DFT results

## Zn2PBr (space group P3m1)
PBEsol+D3 results
calculated band gap: 0.00 eV

## BAl3C3 (space group P63/mmc)
PBE results
calculated band gap: 0.00 eV

## SiGe7 (space group P3m1)
rSCAN results
calculated band gap: 0.16 eV

## RuO4 (ruthenium tetraoxide) (space group P-43n), +2.4% (111) biaxial strain
rev-vdW-DF2 results
calculated band gap: 2.37 eV

## SnGe2SiO8 (space group Imm2)
PW91 results
calculated band gap: 1.56 eV

## NaSrP (space group P-62m), -1% (0001) biaxial strain
PBE results
calculated band gap: 1.31 eV

## perovskite potassium trifluoromagnesate
PBE+D3(BJ) results
calculated band gap: 7.18 eV

## AgYOS (space group Pmm2), same cell size and shape as KYOS
HSEsol results
calculated band gap: 1.00 eV